Computed values

Q: What does r2SCAN+rVV10//rev-vdW-DF2 give for Co(CO)3(NO)* ⟶ Co(CO)2(NO)* + CO* on Al/Co-terminated CoAl(110) with a CH3CH(CH2)CH3 areal density of 2.2 per nm² (supercell area of 0.91 nm²) (remark: the same calculation in rev-vdW-DF2 missed its lab check on clean surfaces' barriers; the saddle is mainly another motion than the bond's breaking; the slab's lower magnetic state isn't used; the clean surface's value is doubtful; it binds differently on the clean surface)?
A: The difference in gas-referenced transition-state energy between the covered and clean surfaces (covered − clean) is -0.22 eV.

Q: What does ωB97M-V/C-PCM//B3LYP-D4 give for the Si-N bond-breaking reaction in wet etching of silicon nitride by aqueous HF plus H3O⁺ (cluster model Si(OH)3-N(SiH3)2) (extra explicit H2O: 3, etchant: 1 mol/L, preassociated, mechanism: associative) (remark: this method missed its lab check)?
A: The complexation free energy at 25 °C (reactant complex minus separated reactants) is 17.7 kJ/mol.

Task: estimate the HSE06-D3(BJ)//r2SCAN+rVV10 with a ωB97M-V cluster correction result for the etch step (*N)2(*NH)Si(CF3) + HF(g) + H2O(g) → (*N)2SiF(CF3) + *NH2 + H2O(g) (HF breaking the Si-N back bond (to *NH), with H2O as the proton's relay) on (0001) surface of β-Si3N4 terminated by NH2 (6.0 nm⁻²) and NH (6.0 nm⁻²) (cell area 1.50 nm²) (remark: not checked against measurements; a proton is already shared or passed in the adsorbed state).
Answer: simultaneous adsorption energy of both reactant molecules (below zero when bound) -1.25 eV

Task: estimate the HSE06 ΔSCF on r2SCAN+rVV10 geometries result for an O atom (in C2H8NOTi; bonded to H and Ti) of the adsorbed product of the step (O)2Ti(NMe2)2* + H2O → (O)2Ti(NMe2)(OH)* + HNMe2 (earlier: Ti(NMe2)4 binds at O-H and loses NMe2 as HNMe2, then the grafted group loses NMe2 as HNMe2 to another O-H) on hydroxylated (001) surface of anatase TiO2 with 4.7 terminal OH groups per nm² (areal coverage of 0.78 per square nanometer) (remark: not checked against measurements; the real surface's full reconstruction is left out; one NMe2 had taken a further hydrogen beforehand, which the equation doesn't show; the product may have lower forms).
Answer: EB(O 1s) − EB(O 1s of O bonded to 2 H in gas-phase H2O) -2.24 eV

Q: What does harmonic transition-state theory on RPBE//rev-vdW-DF2 give for the reaction HfCp2Cl2* → Hf(cyclo[CCHCHCHCH])CpCl2* + H* on Hf/N-terminated HfN(100) (remark: the barrier may be too low, as DFT didn't follow the whole path)?
A: The log10 k_fwd (s⁻¹) at 200 °C is 5.7, the log10 k_fwd (s⁻¹) at 300 °C is 6.8, the log10 k_fwd (s⁻¹) at 400 °C is 7.6, the log10 of the reverse reaction rate per site in s⁻¹ at unit coverages and 300 °C is 1.6 and the log10 of the reaction probability per gas-surface collision at 300 °C is -5.6.

Q: What does RPBE//rev-vdW-DF2 give for the reaction Mo((CH3)3CN)2(N(CH3)2)2(g) + CH3CH(CH3)OH(g) → Mo(s) + 2 CH3C(CH3)NH(g) + CH3C(CH3)O(g) + 2 CH3NCH2(g) + 2 CH4(g) (remark: this method missed its lab check, putting depositions too far uphill)?
A: The reaction energy (electronic) is 1.20 eV, the thermodynamic driving force as ΔG of reaction at 200 °C, each gas at 1 bar is -3.09 eV, the thermodynamic driving force as ΔG of reaction at 300 °C, each gas at 1 bar is -3.89 eV and the thermodynamic driving force as ΔG of reaction at 400 °C, each gas at 1 bar is -4.68 eV.

Q: What does DD-r2SCAN + one-dimensional multiphonon theory with HSE06 coupling give for a substitutional vanadium impurity at the Y site in bixbyite Y2O3 (Y sublattice position coordinated by 6 O atoms, mean separation 2.28 Å, total spin magnetization 0 μB (charge state +2), 1 μB (charge state +1)) (remark: the host also self-traps holes; such values missed their lab check badly, and real capture can be far faster)?
A: The direct MPE hole capture cross section at 300 K (initial charge +1) is 3.2e-22 cm².

Task: estimate the optB88-vdW//rev-vdW-DF2 result for the reaction Ni(CH2CHCH2)(Cp)* → Ni(CH2CHCH)(Cp)* + H* on Ni-terminated δ-Ni2Si(100) (axes b < a < c) precovered with 1.9 CH2CHCH2 per nm² (supercell area of 1.05 nm²) (remark: the same calculation in rev-vdW-DF2 missed its lab check on clean surfaces' barriers; the layer rearranges into a higher form than its reference, and a lower one may exist).
Answer: TS energy vs. gas-phase reactant -1.20 eV